crystal; space group; system; method; calculated band gap [eV]
ZrVBr₆; P3̄1m; -; PBEsol+SOC; 0.44
Sn₂Pb₂SSe₃; R3m; -; TASK; 0.79
Be₆ZnS₂Se₅; R3m; -; HSE06; 2.63
Ti₃AuAl₂; P4/mmm; at the lattice parameters of Ti₃CuAl₂; HSE12; 0.00
Mg3VO4; P2/c; -3.6% biaxial strain in the (100) plane; PBEsol+DMFT; 3.37
Ga2CO; I-42d; on the lattice of Al2CO; LAK; 2.63
Ba₂IrH₅; I4mm; at the lattice parameters of Sr₂IrH₅; HSE12s; 0.73
MgZnSi2As4; Pc; -; PBEsol; 1.05
CdHg3Se2STe; Cm; -; HSE12+SOC; 0.38
ZnInF₆; R3̄; under +5.4% shear between [0001] and [11̄00]; HSE06; 0.00
Y₂Ge₂O₇; C2/m; +1% (001) biaxial strain; evGW0@r2SCAN; 6.72
CuY₃N₂S₂; P4̄m2; -; LAK; 0.87
SnSi5; I-4m2; at 3 GPa; SCAN0; 1.68
Fe₂CoPd₂Ni; P4mm; -; PBEsol+DMFT; 0.00
Zr2Ti3VO2; Imm2; -3.6% uniaxial strain along [010], other dimensions held; PBEsol+DMFT; 0.00
La₂AgCd₃; P6̄m2; at the lattice parameters of La₂AgIn₃; HSE06; 0.00